{"compound": "AgLa₂P₂O", "space_group": "C2/m, #12", "system": "(110) slab, film thickness 8.0 Å", "method": "HSE06", "ionization energy [eV]": 3.47}
{"compound": "TiRb₂F₅", "space_group": "Immm, #71", "system": "(010) slab, film thickness 6.3 Å", "method": "HSE06", "ionization energy [eV]": 3.81}
{"compound": "Ge₃Si₂C", "space_group": "I4̄m2, #119", "system": "(100) slab, H-terminated 3.7 Å slab", "method": "r2SCAN", "ionization energy [eV]": 4.56}
{"compound": "Ge₅S₂Se₂Te", "space_group": "R3m, #160", "system": "(112̄0) slab, film thickness 5.9 Å", "method": "PBEsol", "ionization energy [eV]": 4.80}
{"compound": "La2S3", "space_group": "C2/m", "system": "(010) surface, 18.9 Å film", "method": "vdW-DF3-opt1", "ionization energy [eV]": 5.16}
{"compound": "copper indium disulfide", "space_group": "Pnma, #62", "system": "(100) slab, film thickness 12.8 Å", "method": "PBEsol", "ionization energy [eV]": 5.67, "expt.": "CuInS2 (I-42d): ionisation energy 5.05 eV"}
{"compound": "Cd₂BaCs₂O₄", "space_group": "C2/m, #12", "system": "(010) slab, film thickness 4.0 Å", "method": "rVV10", "ionization energy [eV]": 3.26}
{"compound": "ZnAcAsO", "space_group": "P4/nmm, #129", "system": "(101) slab, film thickness 7.6 Å", "method": "HSE06", "ionization energy [eV]": 2.91}
{"compound": "SnMgSr", "space_group": "Pnma, #62", "system": "(001) slab, film thickness 8.7 Å", "method": "PBEsol", "ionization energy [eV]": 2.57}
{"compound": "rhombohedral dibismuth tritelluride", "system": "nanosheet, 2 ML", "method": "r²SCAN+D3(BJ)", "ionization energy [eV]": 5.27, "expt.": "Bi2Te3 (R-3m): ionisation energy 5.3 eV (photoemission threshold)"}
{"compound": "SnHf₂S₅Se", "system": "neutral Hf vacancy (next to 6 S) in a sheet, 27 atoms/cell", "method": "HSE06", "remark": "doubtful", "ionization energy [eV]": 6.76}
{"compound": "TlLi₂AsS₄", "space_group": "I4̄2m, #121", "system": "(100) slab, film thickness 9.9 Å", "method": "r2SCAN", "ionization energy [eV]": 6.20}
{"compound": "AlInSrTe₄", "system": "thin (100)-oriented layer, thickness: approx. 12 Å, indexing: ordered cell", "method": "LDA", "ionization energy [eV]": 5.64}
{"compound": "Mg2Pb3S3Se2", "space_group": "R3m", "system": "(11-20) surface, 4.0 Å film", "method": "MS2", "ionization energy [eV]": 5.42}
{"compound": "PbSn2S2Se", "space_group": "Cmc21", "system": "(110) surface, 5.7 Å film", "method": "LDA", "ionization energy [eV]": 5.09}
{"compound": "MgCdZn3Te5", "space_group": "Cm", "system": "(010) surface, 8.8 Å film", "method": "PBEsol", "ionization energy [eV]": 5.34}
{"compound": "CdZn2S2Se", "space_group": "R3m", "system": "(11-20) surface, 3.9 Å film", "method": "PBEsol", "ionization energy [eV]": 6.09}
{"compound": "Ge₆SnSe₈", "system": "nanosheet", "method": "PBEsol", "ionization energy [eV]": 5.42}
{"compound": "WMoS3Se", "system": "sheet", "method": "TM", "remark": "doubtful", "ionization energy [eV]": 5.50}
{"compound": "GaIn₄P₄As", "space_group": "Imm2, #44", "system": "(010) slab, film thickness 4.1 Å", "method": "r2SCAN", "ionization energy [eV]": 5.41}
{"compound": "Zn₂Cd₂S₃Se", "space_group": "R3m, #160", "system": "(112̄0) slab, film thickness 10.0 Å", "method": "HSE06", "ionization energy [eV]": 6.46}
{"compound": "Ge₅Si₄C", "space_group": "R3m, #160", "system": "(112̄0) slab, film thickness 3.8 Å", "method": "PBEsol", "ionization energy [eV]": 4.66}
{"compound": "PdKCsH₄", "space_group": "I4̄m2, #119", "system": "(100) slab, film thickness 9.1 Å", "method": "r2SCAN", "ionization energy [eV]": 4.50}
{"compound": "BiAs₃S₆", "space_group": "P2₁/m, #11", "system": "nanosheet, 2 ML", "method": "HSE12", "ionization energy [eV]": 5.68}